First-principles data

When bismuth on the arsenic site (site 2 of 2) in ordered GaSb0.5As0.5 (space group Pmm2, orthorhombic) (1 of 6 replaced) is calculated with LDA (remark: doubtful: it includes the strain energy of another functional's geometry), the substitutional energy is 0.74 eV. We ran r2SCAN on the (001) B1 scandium nitride surface (slab thickness = 6.7 Å) and found that its theoretical Eg (direct) is 0.543 eV. In the lab, bulk ScN (rock-salt, Fm-3m) shows a smallest direct gap of 2.1 eV. We ran r2SCAN on the (11-20) surface of NiFe (space group P-6m2) (8.6 Å film) (remark: doubtful: it includes the strain energy of another functional's geometry) and found that its γ_surf is 2.20 J/m2. When oxygen on the nitrogen site in HfN2W (space group P-6m2, hexagonal) (1 of 18 replaced) is calculated with WC, the N(E) within ~0.4 eV of EF is 0.406 states/eV per atom. When tantalum on the niobium site in niobium oxide diiodide (space group C2, monoclinic) (25% Ta doping) is calculated with r²SCAN+D3(BJ), the lattice parameter along the a axis is 15.45 Å, the b lattice parameter is 3.876 Å, the lattice constant c is 7.518 Å, the average bond length at the dopant site (2 nearest neighbors) is 1.937 Å and the per-atom volume change ΔV/V0 is -0.520 %. We ran r²SCAN+D3(BJ) on a sheet of ordered GaTe0.5Se0.5 (space group P6_3mc, hexagonal) (layer number N = 1) and found that its formation energy from the elements is -0.46 eV atom⁻¹. When the neutral boron interstitial in molybdenum phosphide (space group P3m1, trigonal) (cell size N_atoms = 36) is calculated with PW91, the N(E) within ~0.4 eV of EF is 0.363 states/eV per atom. When L12-ordered Au3Cu is calculated with PBEsol, the mean Fermi velocity ⟨vF⟩ is 8.959 10⁵ m/s.